DFT results

## 5-layer stack of MoS2 in AbA CaC AbA BcB CaC stacking, sites labeled bottom to top, uppercase for anions and lowercase for cations
LDA results
remark: not checked against measurements; the LDA lacks long-range dispersion
interlayer binding energy per interface: 12.59 meV/Å^2

## a 5-layer stack of BN in Ab Ca Ab Ca Ac stacking, sites lettered from the bottom, anions in capitals
LDA results
remark: not checked against measurements; the LDA lacks long-range dispersion
interlayer binding energy per interface: 10.24 meV/Å^2